Calculated properties

a-Ta2O5 with OH coverage of 4.7 nm⁻², C atom (in C8H24N4Ta; bonded to 3 H and N; one of 8 alike) of the adsorbed product of the step O-H* + Ta(NMe2)5 → O-Ta(NMe2)4* + HNMe2, surface concentration Γ = 0.79 nm⁻²
functional: r²SCAN on r²SCAN+rVV10 geometries
remark: one small patch, and a learned potential made the glass; the surface is metastable, as it has a lower form; the product may have lower forms
Bader charge of C (ground state): 0.33 e
Bader charge of C (with the core hole, counting its charge): -0.76 e
adsorbate's gain of Bader electrons with the core hole (which overstates the charge transfer): 0.10
range of the initial-state C 1s shifts over the like atoms (highest less lowest): 0.65 eV

wurtzite ZnO with Ca on 41.7% of the cation sites, stress-free, one quasi-random Zn28Ca20O48 cell, uniform polarization reversal through the layered hexagonal structure
functional: r²SCAN+rVV10
volume per cation site (at the transition state): 26.43 Å³
c/a ratio (at the transition state): 1.270
theoretical band gap (at the transition state): 2.14 eV

one W adatom on the Ti(0001) surface biaxially compressed by 1.5%
functional: DFT (PBEsol)
remark: the same calculation in r2SCAN+rVV10 missed its lab check on metal adatoms; the program warned about an electronic state; functionals disagree on its spin
adsorption energy from the free atom (negative if bound): -6.915 eV

a bilayer of α-In2Se3-type In2S3 (fourfold side down) on α-In2Se3-type In2S3 (fourfold side up) in AcBbA AbBcA stacking, at +2% biaxial strain, sites lettered from the bottom, anions in capitals
functional: r²SCAN+rVV10
remark: not checked against measurements; a layer's own planes slip at some shifts, so it may keep its form only by symmetry
energy relative to AcBbA BcCaB stacking: 100.48 meV per unit cell
interlayer spacing between the facing atomic planes: 3.824 Å

reaction RuCl2(CO)3* → RuCl2(CO)2* + CO* on Ru/Si-terminated CsCl-type RuSi(110) precovered with 6.2 CH3 per nm², A = 0.97 nm²
functional: rev-vdW-DF2
remark: this method missed its lab check on clean surfaces' barriers; the surface itself rearranges; the layer rearranges into a higher form than its reference, and a lower one may exist; an adsorbed state may be short-lived
activation barrier from the adsorbed reactant: 0.65 eV

aluminium antimonide (F-43m), PKA on the Al sublattice, primary knock-on atom with 4 bonds to Sb, initial kinetic energy 15.7 eV, directed along [1 1 0.17], 28° from head-on with a bonded neighbor, aimed 0.5 Å wide of the Al atom 4.3 Å ahead, one 144-atom simulation at 0 K
functional: r²SCAN molecular dynamics
potential energy over the perfect crystal's (at 404.86 fs): 9.40 eV
potential energy over the perfect crystal's (at 609.39 fs): 9.69 eV
potential energy over the perfect crystal's (at 914.48 fs): 7.45 eV
potential energy over the perfect crystal's (at 1365.79 fs): 6.93 eV

a-InGaZnO4 (cooling rate 270 K/ps), In atom (bonded to 6 O; 3.20 Å from the defect) at an O vacancy with one H 4.0 Å away (charge +1; as H on metal; the missing O was bonded to 1 In and 2 Zn; the metals nearest to the vacant site are Zn at 1.8 Å, In at 2.2 Å, Zn at 2.3 Å, In at 2.8 Å and Ga at 3.1 Å)
functional: DFT (r2SCAN)
remark: not checked against measurements; a learned potential made the glass; includes a lasting rearrangement of the glass; without the cell's charged background, about 0.2 eV higher per unit of positive charge; with the core hole its sign may differ
initial-state In 1s binding-energy shift (relative to its element's mean in the defect-free film): 0.40 eV
initial-state In 1s binding-energy shift (relative to the same atom without the defect): 0.27 eV

aluminium nitride (P63mc), iron on the aluminum sublattice at a threading mixed dislocation with b = 1/3⟨11-23⟩, b = (1/3)⟨11-23⟩, u = [0001], gliding on (1-100), lowest-energy core of those found, linear defect density 1/(10.0 Å)
functional: DFT (r2SCAN)
distance from Fe to its nearest atom (at the core, charge -1): 1.88 Å
Löwdin charge of Fe (at the core, charge -1): 1.20 e
Hirshfeld moment of Fe (at the core, charge -1): 3.26 μB
distance of its best site from the core's centre (charge -1): 4.4 Å
excess Voronoi volume of its best site in the clean core (charge -1): 6.3 %

reaction Ru(C2H5)Cp(CO)2* → Ru(C2H5)Cp(CO)* + CO* on Ru(10-15) precovered with 8.9 CO per nm², A = 1.69 nm²
functional: optB88-vdW//rev-vdW-DF2
remark: the same calculation in rev-vdW-DF2 missed its lab check on clean surfaces' barriers; any barrier to entering the layer is left out
energy of the transition state relative to the gas-phase reactant: -1.42 eV

a-InGaO (In:Ga = 1:5), H atom (neighbours Ga at 1.66 Å (which has 4 O), Ga at 1.99 Å (4 O); nearest O at 2.37 and 2.43 Å) at an O vacancy holding one H (charge 0; as H on metal; the missing O was bonded to 4 Ga; nearest metals Ga at 1.9 Å, Ga at 2.1 Å, Ga at 2.5 Å, Ga at 2.5 Å and Ga at 2.6 Å)
functional: HSE06 on r²SCAN geometries
remark: a learned potential made the glass; it may ionize in a larger cell; this form is never the stable one in HSE06
net s spin on the atom (in its PAW sphere): 0.023 electrons

a free-standing (101) film of 6 cation layers cut from tetragonal (P42/nmc) HfO2, indexed on a 3.6 × 3.6 × 5.2 Å cell, with 2 H2O taken up on each face, doped with 2 N for O and 1 O vacancy per 45 Å² cell, dopants in the outermost cation layer at the face with the lower vacuum level before doping
functional: r²SCAN on r²SCAN+rVV10 geometries
remark: the same calculation in r2SCAN+rVV10 missed its lab check; the doped film is only metastable
segregation energy from the film's middle (negative if favorable): -1.086 eV per N

Co adatom at a close-packed Ag(100) step
functional: DFT (PBEsol)
energy at the step's foot relative to the terrace: -0.377 eV